First-principles data

formula	space group	theory	shear modulus [GPa]	Young's modulus [GPa]	Poisson ratio	density [g/cm³]	hydrostatic bulk modulus [GPa]	universal anisotropy index	observed
HfGeSe4	Cmc2_1, #36	r2SCAN+rVV10	22.3	54.2	0.22	6.46	27.5	1.5	-
BaCoP	P4/nmm, #129	r2SCAN+rVV10	18.2	46.5	0.28	5.15	32.2	9.5	-
Ta2MoPd	P4/mmm	r²SCAN	74.9	202	0.35	14.1	225	0.05	-
YScAs2	R-3m	r²SCAN	58.3	143	0.22	5.22	86.1	0.38	-
Ag4AlSn	P4/mmm, #123	r²SCAN	16.0	45.3	0.42	8.77	89.0	1.8	-
Hf4Sb2AsP	P-3m1	r²SCAN	68.7	174	0.27	10.5	124	1.0	-
Gd4Hf3O12	P-1, #2	r²SCAN	80.8	209	0.30	8.74	170	0.19	-
LaYMgGa	F-43m, #216	r²SCAN	31.3	77.7	0.24	5.03	49.8	1.5	-
Y3Mg3AgAl2	P-62m, #189	r²SCAN	39.4	97.5	0.24	3.93	61.3	0.74	-
ZrTeS	C2/m	r2SCAN+rVV10	19.3	47.6	0.23	5.07	25.8	3.5	-
C4H6O6	P-1	r2SCAN+rVV10	16.5	41.2	0.25	1.94	21.0	4.9	-
Zn2ScSbO6	R3	r²SCAN	83.9	219	0.31	5.89	187	0.09	-
ScZr2	Cmcm, #63	r²SCAN	45.9	116	0.26	5.31	81.9	0.03	-
K4BaGe3O9	C2, #5	r²SCAN	24.7	63.7	0.29	3.70	50.0	0.13	-
Li2Sn(OH)6	P21/c	r²SCAN	26.0	65.8	0.26	3.07	46.0	0.43	-
defect chalcopyrite ZnIn2Se4	-	r2SCAN+rVV10	20.1	51.3	0.28	5.41	38.5	1.2	density = 5.44 g/cm³ (defect chalcopyrite)